{"compound": "Ti5N4(31-2)", "space_group": "C2/m, no. 12", "method": "r2SCAN", "work function φ [eV]": 2.93}
{"compound": "CsAgZrTe3(010)", "space_group": "Cmcm, no. 63", "method": "r²SCAN+rVV10", "work function φ [eV]": 2.06}